F-terminated Si(100)-(2×1) (one F per dimer atom), etch step (*Si)2(*SiF)Si• + CF3I(g) → (*Si)2(*SiF)SiI + CF3(g) (the dangling bond taking I from CF3I), 1.18 nm² surface cell
functional: r²SCAN+rVV10
remark: this method missed its lab check on barriers; no saddle was found; semilocal DFT tends to lower or remove radicals' barriers
activation energy relative to the start of the reaction path: 0.00 eV
overall reaction barrier, taken as the greatest climb from any state to a later one on the energy profile including desorption: 0.14 eV

methylated a-SiO2 (SiOCH model) with 2.8 Si-CH3 and 1.4 OH per nm², reaction O-H* + Si(OH)(OtBu)3 → O-Si(OtBu)3* + H2O (Si(OH)(OtBu)3 = tris(tert-butoxy)(hydroxy)silane), 1.45 nm² supercell
functional: HSE06-D3(BJ)//r²SCAN+rVV10
remark: r2SCAN+rVV10 missed its lab check on barriers; one patch of a glass that a learned potential made; the slab may have a lower form
activation energy from the adsorbed state: 1.73 eV
transition-state energy referenced to the reactants at infinite separation: 0.54 eV

β-phase Si3N4 (0001) surface functionalized with NH2 at 6.0 groups/nm² and NH at 6.0 groups/nm², etch step (*N)2(*NH)Si(OCH3) + HF(g) → (*N)2SiF(OCH3)···*NH2 (HF adding across the Si-N back bond (to *NH)), 1.50 nm² surface cell
functional: HSE06-D3(BJ)//r²SCAN+rVV10
remark: r2SCAN+rVV10 missed its lab check on barriers
activation barrier relative to the adsorbed reactants: 1.49 eV
ΔE‡ measured from the separated reactants: 0.79 eV
backward activation energy Ea,b: 0.30 eV